Calculations on Se at the As position (SeAs) in InAs (net charge +1 e) with HSE yield a Se-In bond length (4 nearest In atoms) of 2.76 Å and a force constant k of the Se–In stretch (4 nearest In atoms) of 2.5 eV/Å². With GGA-PBEsol, we obtain for Se on P's site in zinc-blende InP (space group F-43m) (charge +1) a Se-In bond length (4 nearest In atoms) of 2.73 Å and a force constant k of the Se–In stretch (4 nearest In atoms) of 3.2 eV/Å².